DFT results

AgGa15O16F16 (space group P2) by r2SCAN+rVV10 → formation enthalpy -2.34 eV atom⁻¹
ThMgCo2 (space group Pmma) by r2SCAN meta-GGA → formation enthalpy -0.02 eV atom⁻¹
A15 Nb3Ir, (110) surface plane by r2SCAN meta-GGA → work function 3.96 eV
YBi2ScO8 (space group C2) by r2SCAN+rVV10 → bulk modulus B 145 GPa
LuY3Ti4O14 (space group R-3m) by r2SCAN meta-GGA → ρ 5.57 g/cc, energy relative to competing phases 11 meV atom⁻¹, energy of cohesion 7.05 eV atom⁻¹
BaAcAgTe3 (space group Pnma), neutral Te vacancy by r2SCAN+rVV10 → ΔM_tot per vacancy 0.00 Bohr magnetons
Zr2Co3Sn2 (space group P-4m2) by r2SCAN meta-GGA → modulus of rigidity (G) 74 GPa, Young's modulus (Y) 188 GPa
Bi4Ge3O12 (space group I-43d), neutral O vacancy by HSE06 hybrid DFT → ΔM_tot per vacancy 0.00 Bohr magnetons
Na4Cu6ZnP16 (space group I-43m) by DFT (PBEsol) → volume 16.8 Å^3/atom
HfGeSe4 (space group P2_1/c), (011) surface plane, slab: large by the study of adsorption in HSE06 (starting from r2SCAN+rVV10's structures) → energy of adsorption of CO from the Heyd–Scuseria–Ernzerhof (HSE06) functional -0.60 eV
ordered YGe0.75Si0.25 (space group Pmm2) by r2SCAN meta-GGA → computed band gap 0.00 eV
Pd3AsP3Se2 (space group Pbcn) by r2SCAN meta-GGA → volume 18.8 Å^3/atom